Task: estimate the DFT-PBEsol result for L12 PtNi3 (+2.4% [110]/[001] shear strain).
Answer: spectral reflectance at 589 nm 70.92 %, refractive index at 589 nm 2.403, imaginary refractive index (589 nm) 4.633, refractive index at 193 nm 1.396 and imaginary refractive index (193 nm) 1.732

Task: estimate the DFT-r2SCAN result for Au2Cu in #69 (I4/mmm ordering) (remark: doubtful: two programs disagree under PBEsol).
Answer: spectral reflectance at 589 nm 66.90 %, refractive index at 589 nm 1.133 and refractive index at 193 nm 1.374

Task: estimate the DFT-r2SCAN result for Cu2CdSnTe4 in #25.
Answer: spectral reflectance at 589 nm 28.71 %, refractive index at 589 nm 3.032, imaginary refractive index (589 nm) 0.869, refractive index at 193 nm 1.515 and imaginary refractive index (193 nm) 2.215

Q: What does HSE06+BSE give for AuCN in #183?
A: The spectral reflectance at 589 nm is 21.97 % and the refractive index at 589 nm is 2.764.

Q: What does DFT-r2SCAN give for Cr3Ni in #223 (+0.5% isotropic strain within the (001) plane)?
A: The spectral reflectance at 589 nm is 71.21 %, the refractive index at 589 nm is 3.473, the imaginary refractive index (589 nm) is 5.315, the refractive index at 193 nm is 0.836 and the imaginary refractive index (193 nm) is 2.401.

Q: What does DFT-r2SCAN give for A15 Mo3Si in #223?
A: The spectral reflectance at 589 nm is 58.55 %, the refractive index at 589 nm is 4.435, the refractive index at 193 nm is 1.824 and the imaginary refractive index (193 nm) is 2.675.

Task: estimate the DFT-r2SCAN result for FeSnNi6 in P4/mmm.
Answer: spectral reflectance at 589 nm 69.69 %, refractive index at 589 nm 2.377, imaginary refractive index (589 nm) 4.468, refractive index at 193 nm 1.453 and imaginary refractive index (193 nm) 2.025

Task: estimate the DFT-PBEsol result for Pt3Al in #139.
Answer: spectral reflectance at 589 nm 61.87 %, refractive index at 589 nm 3.332, imaginary refractive index (589 nm) 4.024, refractive index at 193 nm 1.975 and imaginary refractive index (193 nm) 1.436

Q: What does DFT-r2SCAN give for NiAg8 in #139 (+4.5% [001]/[100] shear strain)?
A: The spectral reflectance at 589 nm is 83.14 %, the refractive index at 589 nm is 0.928, the imaginary refractive index (589 nm) is 4.279, the refractive index at 193 nm is 0.972 and the imaginary refractive index (193 nm) is 1.406.

Task: estimate the DFT-r2SCAN result for Cu6SnO8 in #225 (P = 6 GPa).
Answer: spectral reflectance at 589 nm 17.17 %, refractive index at 589 nm 2.296, imaginary refractive index (589 nm) 0.473, refractive index at 193 nm 1.739 and imaginary refractive index (193 nm) 1.062

Task: estimate the WC result for Ti3Fe4Ga in #123 (+4.5% isotropic strain within the (001) plane).
Answer: spectral reflectance at 589 nm 55.86 %, refractive index at 589 nm 4.222, imaginary refractive index (589 nm) 3.316, refractive index at 193 nm 1.293 and imaginary refractive index (193 nm) 2.050

Task: estimate the SCAN result for V3B2 in P4/mbm (+0.8% biaxial strain in the (001) plane).
Answer: spectral reflectance at 589 nm 53.88 %, refractive index at 589 nm 3.622, imaginary refractive index (589 nm) 3.170, refractive index at 193 nm 1.806 and imaginary refractive index (193 nm) 2.590

Task: estimate the DFT (LDA) result for Ag2HgSnS2Se2 in Fmm2.
Answer: spectral reflectance at 589 nm 27.40 %, refractive index at 589 nm 2.796, refractive index at 193 nm 1.953 and imaginary refractive index (193 nm) 1.816

Q: What does TM give for TiNi4Al5 in #123 (+1% isotropic strain within the (001) plane)?
A: The spectral reflectance at 589 nm is 48.34 %, the refractive index at 589 nm is 2.428, the imaginary refractive index (589 nm) is 2.655, the refractive index at 193 nm is 1.619 and the imaginary refractive index (193 nm) is 2.324.

Q: What does v2-sregTM give for Co2N in P42/mnm?
A: The spectral reflectance at 589 nm is 62.41 %, the refractive index at 589 nm is 3.538, the imaginary refractive index (589 nm) is 4.130, the refractive index at 193 nm is 0.979 and the imaginary refractive index (193 nm) is 1.299.

Task: estimate the DFT-PBEsol result for β-PbO2 in P42/mnm (+2% biaxial strain in the (001) plane).
Answer: spectral reflectance at 589 nm 22.06 %, refractive index at 589 nm 2.542, imaginary refractive index (589 nm) 0.707, refractive index at 193 nm 2.064 and imaginary refractive index (193 nm) 0.810
When unstrained PbO2 (P42/mnm) is measured, the refractive index is 2.3 (at 589 nm).